Calculated properties

| Formula | Symmetry | Case | Method | Result |
|---|---|---|---|---|
| Heusler TiCu$_2$Al | - | Ga on the Ti site, 12.5% Ga doping | r²SCAN-L | N(E) within ~0.4 eV of E$_F$ 0.414 states/eV per atom |
| AlB2-type hafnium diboride | - | - | LAK | N(E) within ~0.4 eV of E$_F$ 0.087 states/eV per atom |
| Mg$_5$ZrTa$_3$ | #44 | - | HSEsol | N(E) within ~0.4 eV of E$_F$ 0.420 states/eV per atom; Mg$_5$Zr$_4$–Mg$_5$Ta$_4$ mixing energy (I4/mmm endmembers as reference) 0.637 meV per atom |
| CsCl-type ruthenium aluminide | - | Cr on the Al site, 1-in-16 replacement | r2SCAN | N(E) within ~0.4 eV of E$_F$ 0.697 states/eV per atom |
| CaCo2SiGe | I4mm | neutral N interstitial, 25-atom cell | r2SCAN | N(E) within ~0.4 eV of E$_F$ 0.463 states/eV per atom |
| ZrInSb$_2$ | #38 | Ti on the Zr site, 1-in-6 replacement | r²SCAN+rVV10 | N(E) within ~0.4 eV of E$_F$ 0.343 states/eV per atom |
| Nb3W4Mo | P4/mmm | - | HSE03 | N(E) within ~0.4 eV of E$_F$ 0.473 states/eV per atom |
| Sc3Rh2In3 | P-62m | Sn substituting for In, 1 in 9 | optB88-vdW | N(E) within ~0.4 eV of E$_F$ 0.629 states/eV per atom |